Computed values

| Crystal | Symmetry | System | Functional | Remark | Principal ¹³C hyperfine value (smallest in size) [MHz] | Principal ¹³C hyperfine value (middle in size) [MHz] | Principal ¹³C hyperfine value (largest in size) [MHz] | Core-polarization part of the isotropic ¹³C hyperfine coupling [MHz] |
|---|---|---|---|---|---|---|---|---|
| 4H-SiC | P63mc | Be on C's site, 4H polytype, charge +1, spin 3/2, on the quasi-cubic site of C, about C3v symmetry, nucleus: C with 4 Si at 1.87 to 1.89 Å, 3.17 Å from the atom with the most spin, mean of 3 alike | HSE06 | this charge is never the stable one | 2.78 | 3.45 | 8.91 | -2.00 |